r2SCAN predicts that an O atom (bonded to 1 In, 1 Ga and 1 Zn; 1.90 Å from the defect) at interstitial H (charge -1; as a hydroxyl; nearest metals Ga at 2.3 Å, Ga at 2.4 Å, Zn at 2.4 Å, In at 2.6 Å and Zn at 2.7 Å) in amorphous InGaZnO4 (remark: such values missed their lab check; a learned potential made the glass; it may ionize in a larger cell; metals trap two of the electrons, and in HSE06 such forms are almost never as stable as charge +1; includes a lasting rearrangement of the glass) has a ¹⁷O quadrupolar coupling constant C_Q of 4.48 MHz and an electric-field-gradient (EFG) asymmetry η of 0.24.